Computed values

formula & space group & theory & result \\
\hline
K2Ni2Si2O7 & C2/m & r²SCAN+U & largest local moment 1.68 μ_B; saturation magnetic polarisation Js 0.00 T; ferromagnetic stabilization energy relative to the lowest competing magnetic order -1 meV per magnetic atom \\
Sc2ZrTe4 & Cmmm & r²SCAN+rVV10 & G 35 GPa; E 87 GPa \\
Ag2TiS3 & Cmce & r²SCAN+rVV10 & magnetic moment 0.00 Bohr magnetons per atom \\
Sc3SbTe3 & P-3 & r²SCAN+rVV10 & cell volume per atom 28.4 Å³/atom \\
Cu2HgSiTe3S & Cm & HSE06+D3 & theoretical bandgap energy 0.90 eV \\
U4Hf5P10 & C2/m & DFT (r2SCAN) & theoretical density 9.05 g/cm³; cohesive energy Ec 5.93 eV atom⁻¹; density of states at the Fermi level 0.404 per eV per atom \\
Zn2GaSbN4 & Pc & r²SCAN+rVV10 & magnetic moment 0.00 Bohr magnetons per atom \\
Ba3SrAg8Si4S16 & F222 & r²SCAN+rVV10 & E_f -1.06 eV atom⁻¹ \\